Crystal  Functional  Remark  Result  experiment
hexagonal GaN(10-10) with a fcc Pd(100) overlayer  r²SCAN+rVV10  this method failed a lab check: work of separation  work of separation 2.71 J/m^2  -
Sb2SeS2 in bilayer form  r²SCAN+rVV10  -  normal stiffness per unit area 40.7 GPa/nm; shear-mode force constant per unit area 14.5 GPa/nm; interlayer gap measured between outermost atom centers 2.79 Å  -
RuAl(110)/CaF2(111)  r²SCAN+rVV10  -  equilibrium interface separation deq 2.13 Å  -
orthorhombic GeSe(001) with a tetragonal ZnGeP2(110) overlayer  r²SCAN+rVV10  -  work of separation 0.594 J/m^2; shortest film–substrate distance 2.40 Å; interface dipole Δ 0.660 eV  -
tetragonal CuGaSe2(101)/rhombohedral Al2O3(01-12) interface  r²SCAN+rVV10 with HSE06 band edges  -  valence band discontinuity ΔEv (positive if higher in CuGaSe2) 3.20 eV; conduction band discontinuity ΔEc (positive if higher in CuGaSe2) -3.63 eV  -
marcasite-type OsSb2(010) with a cubic BeS(110) overlayer, coincidence cell 2  r²SCAN+rVV10  -  work of separation 0.184 J/m^2; shortest film–substrate distance 2.50 Å; interface dipole Δ -0.415 eV  -
I4/mmm Ba2SnO4(001) on F-43m BN(100)  r²SCAN+rVV10  -  work of separation 1.34 J/m^2; shortest film–substrate distance 1.39 Å; interface dipole Δ -3.66 eV  -
monolayer SnSe2/As(0001)  r²SCAN+rVV10  -  unrelaxed work of separation W_sep 0.388 J/m^2; interfacial separation d_int 2.70 Å; work function Φ of the contact 4.61 eV; vacuum level change (sheet-covered minus bare surface) 0.488 eV  -
monoclinic HfSe3(001) with a cubic GaP(110) overlayer, coincidence cell 2  r²SCAN+rVV10  -  work of separation 0.246 J/m^2; shortest film–substrate distance 3.44 Å; interface dipole Δ 0.130 eV  -
trigonal Ge2Sb2Te5(0001) with a B2 YAg(110) overlayer  r²SCAN+rVV10  -  shortest film–substrate distance 2.76 Å; interface dipole Δ -0.737 eV  -
orthorhombic SrCaGe(100)/zinc-blende ZnTe(110) interface  r²SCAN+rVV10 with HSE06 band edges  -  valence band discontinuity ΔEv (positive if higher in SrCaGe) 0.714 eV; conduction band discontinuity ΔEc (positive if higher in SrCaGe) -0.464 eV  -
Pt(001)/β-gallia-type Al2O3(100)  r²SCAN+rVV10  this method failed a lab check: a work of adhesion's change between two substrates  work of separation 0.750 J/m^2; metal–substrate work of adhesion Wa (not exceeding 2σ_metal) 0.746 J/m^2; equilibrium contact angle 135 °  Pt on Al2O3: work of adhesion 1.817 J/m² (solid metal, grain boundary groove)